Formula & Symmetry & Case & Theory & Remark & Result \\
\hline
amorphous mixed oxide of indium, gallium and zinc in the atomic proportions 4:2:3 & - & O atom (bonded to 3 In and 1 Zn; 3.39 Å from the defect) at an O vacancy holding one H (charge -1; as H on metal; the missing O was bonded to 3 In and 1 Zn; nearest metals In at 1.9 Å, In at 2.2 Å, In at 2.2 Å, In at 2.4 Å and Zn at 2.9 Å) & r2SCAN meta-GGA & not checked against measurements; a learned potential made the glass; it may ionize in a larger cell; metals trap two of the electrons, and in HSE06 such forms are almost never as stable as charge +1; without the cell's charged background, about 0.2 eV higher per unit of positive charge; with the core hole its sign may differ & O 1s binding energy shift without final-state effects, relative to the O average in the defect-free film 0.23 eV; initial-state ΔBE(O 1s) vs. the same atom without the defect 0.15 eV \\
cubic PtAl & P2$_1$3 & free-standing (100) slab, 0.24 nm thick,, 2 atomic layers, both faces Al/Pt-terminated and cut 0.92 Å above the next Al/Pt layer & PBEsol + non-self-consistent spin-orbit coupling on rescaled r²SCAN geometries & - & N(E$_F$) 0.466 states/(eV atom) \\
free-standing (100) slab of cubic (Fm-3m) ZrO$_2$ with 6 cation layers & - & bare, held to its symmetry & r²SCAN on r²SCAN+rVV10 geometries & not checked against measurements & E(parent bulk) − E(monoclinic P21/c bulk) 167.6 meV per cation \\
cobalt at the coincidence-lattice interface between the (0001) face of Ru and the (001) face of TiN & - & one solute atom per 1.01 nm², matched at 16:11 surface cells, rotated by 4.3°, TiN strained by 3.1% and -0.2% & DFT (PBEsol) & the same calculation in r2SCAN missed its lab check; an idealized interface, with no sites tried inside the TiN & free-surface minus interface segregation energy per solute atom (Rice-Wang, negative = embrittling), with the solute on the TiN fracture surface 3.62 eV \\